Simulation summary

Within r2SCAN, under hydrostatic pressure, Ce3CmO8 (space group Pm-3m) is found to have a bulk modulus under hydrostatic pressure of 187 GPa.